First-principles data

triclinic C11H17Br2InN4OS (space group P-1) was studied in r2SCAN+rVV10, where its me* (14° from [10−1]) equals 3.9 m_e, its me* at 18° from b equals 5.1 m_e and its me* (21° from [1−11]) equals 14 m_e.
tetragonal NaBePO4 (space group I-4) was studied in r²SCAN, where its in-plane (ab) electron effective mass equals 0.55 m_e and its effective mass of electrons along the crystallographic c axis equals 0.56 m_e.
Within r2SCAN+rVV10, monoclinic PdC6N2H18Cl2 (space group C2/m) is found to have a me*[010] of 0.45 m_e, an electron m* at 9° relative to the a axis of 2.0 m_e and an electron effective mass at 9° from the normal to the ab plane of 18 m_e.
orthorhombic BiCoO3 (space group Pnma) was studied in r2SCAN+U, where its electron effective mass along a equals 4.3 m_e, its me*[010] equals 8.4 m_e and its effective mass of electrons along the crystallographic c axis equals 14 m_e.
Within r²SCAN, triclinic NaAuF5 (space group P-1) is found to have a me* (2° from [101]) of 6.0 m_e and a me* (11° from [1−10]) of 29 m_e.
C2H2N4O12 (space group P21/c) was studied in r2SCAN+rVV10, where its electron m* at 17° relative to the a axis equals 5.3 m_e, its me*[010] equals 11 m_e and its electron effective mass at 17° from the normal to the ab plane equals 11 m_e.
trigonal YAgCdCl6 (space group P-31c) was studied in r2SCAN+rVV10, where its in-plane (ab) electron effective mass equals 0.42 m_e and its effective mass of electrons along the crystallographic c axis equals 0.51 m_e.
rhombohedral PbInCl3 (space group R-3) was studied in r2SCAN+rVV10, where its in-plane (ab) electron effective mass equals 3.9 m_e and its effective mass of electrons along the crystallographic c axis equals 0.60 m_e.
BaAg2SiTe2S2 (space group C2) was studied in r2SCAN+rVV10, where its effective mass of conduction electrons along a direction inclined 8° to the reciprocal lattice vector a* equals 0.37 m_e, its effective mass of electrons at an angle of 8° to the crystallographic c axis equals 0.55 m_e and its me*[010] equals 0.56 m_e.
Within r2SCAN+rVV10, orthorhombic CsPd2Cl5 (space group Pnma) is found to have an electron effective mass along a of 1.3 m_e, a me*[010] of 6.0 m_e and an effective mass of electrons along the crystallographic c axis of 16 m_e.
Within r2SCAN+U, orthorhombic ZnNi2TeO6 (space group Pnnm) is found to have a me*[010] of 0.33 m_e, an electron effective mass along a of 0.37 m_e and an effective mass of electrons along the crystallographic c axis of 0.37 m_e.
Within r2SCAN+U+rVV10, monoclinic CaMnInCl5 (space group C2/c) is found to have an electron effective mass at 19° from the normal to the ab plane of 0.89 m_e, an electron m* at 19° relative to the a axis of 1.9 m_e and a me*[010] of 6.0 m_e.
Within r2SCAN+U, triclinic FeGe(BO3)2 (space group P-1) is found to have an electron m* at 19° relative to the a axis of 3.6 m_e, an electron effective mass m* along a direction tilted 19° from the reciprocal axis b* of 8.0 m_e and an electron effective mass at 21° from the normal to the ab plane of 9.1 m_e.
Within r2SCAN+rVV10, monoclinic C9H7AgN2 (space group P2_1) is found to have an electron m* at 2° relative to the a axis of 1.5 m_e, a me*[010] of 3.2 m_e and an electron effective mass at 2° from the normal to the ab plane of 6.7 m_e.
Within r2SCAN+rVV10, trigonal HoInSnCl6 (space group P312) is found to have an in-plane (ab) electron effective mass of 1.6 m_e and an effective mass of electrons along the crystallographic c axis of 1.4 m_e.
Within r2SCAN+rVV10, monoclinic Na3ErCl6 (space group P2_1/c) is found to have a me* (14° from [10−1]) of 4.0 m_e, a me* (22° from [101]) of 8.0 m_e and a me*[010] of 9.8 m_e.